beta-Si<sub>3</sub>N<sub>4</sub>, (C<sub>N</sub>–V<sub>N</sub>) defect complex, charge +1, spin 1/2, on the N site with 3 Si at a mean 1.74 Å and the N site with 3 Si at a mean 1.74 Å, about C1 symmetry, nucleus: N with 3 Si at 1.73 to 1.74 Å, 2.89 Å from the atom with the most spin by hybrid DFT (HSE06) (remark: this charge is never the stable one) -> principal component of A(¹⁴N) with the smallest absolute value 3.18 MHz, principal component of A(¹⁴N) with the second-largest magnitude 3.21 MHz, largest-magnitude principal component of the nitrogen-14 hyperfine interaction 6.62 MHz, part of the ¹⁴N hyperfine constant a<sub>iso</sub> due to core-electron spin polarization -0.94 MHz
wurtzite GaN (P63mc), Ge on N's site, charge 0, spin 1/2, about C1 symmetry, nucleus: N with 4 Ga at 1.93 to 1.97 Å, 3.27 Å from the atom with the most spin by hybrid DFT (HSE06) -> principal component of A(¹⁴N) with the smallest absolute value 8.71 MHz, principal component of A(¹⁴N) with the second-largest magnitude 8.77 MHz, largest-magnitude principal component of the nitrogen-14 hyperfine interaction 20.0 MHz, part of the ¹⁴N hyperfine constant a<sub>iso</sub> due to core-electron spin polarization -3.61 MHz